Calculated properties

We ran r²SCAN+rVV10 shifted to the HSE06 gap on potassium vanadium telluride (K₃VTe₄) [I-43m] and found that its direct contribution to the absorption coefficient at 589 nm is 25 per μm and its theoretical maximum power conversion efficiency of a 0.5 μm thick solar cell from direct absorption is 32.9 %.

We ran r²SCAN shifted to the HSE06 gap on RhAsSe [P2₁3] and found that its direct contribution to the absorption coefficient at 589 nm is 11 per μm and its theoretical maximum power conversion efficiency of a 0.5 μm thick solar cell from direct absorption is 17.2 %.

We ran r²SCAN shifted to the HSE06 gap on barium praseodymium osmium oxide (Ba₂PrOsO₆) [Fm-3m] and found that its direct contribution to the absorption coefficient at 589 nm is 0.00 per μm and its theoretical maximum power conversion efficiency of a 0.5 μm thick solar cell from direct absorption is 6.0 %.

We ran r²SCAN+rVV10 shifted to the HSE06 gap on cubic Na₃Sb and found that its direct contribution to the absorption coefficient at 589 nm is 6.4 per μm and its theoretical maximum power conversion efficiency of a 0.5 μm thick solar cell from direct absorption is 30.8 %.